HSE06 ΔSCF on r2SCAN+rVV10 geometries run on α-cristobalite SiO2(101) with 4.9 single silanols per nm², C atom (in C8H21HfN2O; bonded to 3 H and C; one of 4 alike) of the adsorbed product of the step O-Hf(NEt2)3* + H2O → O-Hf(NEt2)2(OH)* + HNEt2 (earlier: Hf(NEt2)4 binds at O-H and loses NEt2 as HNEt2), coverage 0.61 per nm² (remark: not checked against measurements; the product may have lower forms) finished: core-level C 1s binding-energy shift (relative to C bonded to 3 H and C in gaseous Hf(NEt2)4) = -0.03 eV
PBEsol ΔSCF on r2SCAN+rVV10 geometries run on hydroxylated (1̄11) face of monoclinic-phase HfO₂ bearing 2.3 terminal and 2.3 bridging OH groups per square nanometer, C atom (in C12H30HfN3; bonded to 2 H, N and C; one of 5 alike) of the adsorbed product of the step O-H* + Hf(NEt2)4 → O-Hf(NEt2)3* + HNEt2, adsorbed at an areal density of 0.76/nm² (remark: not checked against measurements; the product may have lower forms) finished: core-level C 1s binding-energy shift (relative to C bonded to 2 H, N and C in gaseous Hf(NEt2)4) = -0.07 eV
r2SCAN ΔSCF on r2SCAN+rVV10 geometries run on W(110) (clean surface), C atom (bonded to 3 H and C; C-C 1.50 Å) of intact adsorbed acetone, adsorbed at an areal density of 0.88/nm² (remark: not checked against measurements) finished: core-level C 1s binding-energy shift (relative to C bonded to 3 H and C in gaseous acetone, after adding the adsorbate-free surface's work function) = -1.61 eV, initial-state part of the C 1s shift (relative to C bonded to 3 H and C in gaseous acetone, after adding the adsorbate-free surface's work function) = 1.24 eV, final-state (screening) part of the C 1s shift (relative to C bonded to 3 H and C in gaseous acetone, after adding the adsorbate-free surface's work function) = -2.85 eV
PBEsol ΔSCF on r2SCAN+rVV10 geometries run on Al₂O₃(0001) (α phase, clean surface), C atom (bonded to H, 2 C and Zr) of intact adsorbed ZrCp(NMe2)3, adsorbed at an areal density of 0.73/nm² (remark: not checked against measurements; partly dissociated, with a bond stretched by over 18%; at best metastable, as a reacted form is lower) finished: core-level C 1s binding-energy shift (relative to C bonded to H, 2 C and Zr in gaseous ZrCp(NMe2)3) = -0.44 eV
r2SCAN ΔSCF on r2SCAN+rVV10 geometries run on Ru(0001) (clean surface), C atom (in C10H9Ru; bonded to H, 2 C and Ru; one of 7 alike) of the adsorbed product of the step RuCp2 → C10H9Ru* + H* (RuCp2 dissociates at a C-H bond of a ring), adsorbed at an areal density of 0.99/nm² (remark: not checked against measurements; the product may have lower forms; the hole is probably overscreened in this small cell; a charge-transfer final state, so the main line may lie higher) finished: work-function-corrected C 1s BE shift (adsorbate-free surface Φ added) relative to C bonded to H, 2 C and Ru in gas-phase Ru(C5H5)2 = -0.16 eV, final-state (screening) part of the C 1s shift (relative to C bonded to H, 2 C and Ru in gaseous RuCp2, after adding the adsorbate-free surface's work function) = -1.63 eV
RPBE ΔSCF on r2SCAN+rVV10 geometries run on Mo(110) (clean surface), C atom (in CH3; bonded to 3 H, and to 3 Mo of the surface) of reacted AlHMe2 (split into CH3Al (on Mo), H (on Mo) and CH3 (on Mo)), adsorbed at an areal density of 0.89/nm² (remark: not checked against measurements; other products may be lower) finished: core-level C 1s binding-energy shift (relative to C bonded to 3 H and Al in gaseous AlHMe2, after adding the adsorbate-free surface's work function) = -0.96 eV
r2SCAN ΔSCF on r2SCAN+rVV10 geometries run on unpassivated silicon (100) in the p(2×2) tilted-dimer structure, C atom (in C9H24HfN3; bonded to 2 H, N and C; one of 3 alike) of the adsorbed product of the step Hf(NEtMe)4 → Hf(NEtMe)3* + NEtMe*, adsorbed at an areal density of 0.85/nm² (remark: not checked against measurements; the product may have lower forms) finished: C 1s BE shift from C with 2 H, N and C as bonded neighbors in TEMAH vapor = 0.16 eV, initial-state part of the C 1s shift (relative to C bonded to 2 H, N and C in gaseous Hf(NEtMe)4) = 1.95 eV, final-state (screening) part of the C 1s shift (relative to C bonded to 2 H, N and C in gaseous Hf(NEtMe)4) = -1.79 eV